DFT results

the second intermediate in the aqueous cleavage of the In-Sb bond of InCl2(H2O)-SbH2 (a cluster model of InSb) by H3PO4, 3 further explicit waters, etchant at 1 mol/L, a path on which the metal first binds the new group; at this point: with the bond whole and a new group other than water on the metal by ωB97M-V/SMD//B3LYP-D4 -> Wiberg bond index of the In–Sb bond to the leaving group 0.56, partial charge on the central In from IAO population analysis 1.15 e, net atomic charge of the leaving Sb from IAO population analysis 0.57 e
the first transition state in the aqueous cleavage of the In-Sb bond of InCl2(H2O)-SbH2 (a cluster model of InSb) by HCl, 3 further explicit waters, etchant at 1 mol/L, its parts already together, a path on which the metal first binds the new group; at this point: In-Cl forms by ωB97M-V/SMD//B3LYP-D4 -> Wiberg bond index of the In–Sb bond to the leaving group 1, partial charge on the central In from IAO population analysis 0.86 e, net atomic charge of the leaving Sb from IAO population analysis 0.18 e, WBI(In–Cl, forming) 0.23
intermediate for In-Sb bond breaking in wet etching of InSb by aqueous OH⁻ (cluster model InCl2(H2O)-SbH2), 3 further explicit waters, etchant at 1 mol/L, hydrolysis; at this point: with the bond broken and no new group other than water on the metal by ωB97M-V/SMD//B3LYP-D4 -> Wiberg bond index of the In–Sb bond to the leaving group 0.05, partial charge on the central In from IAO population analysis 1.31 e, net atomic charge of the leaving Sb from IAO population analysis -0.52 e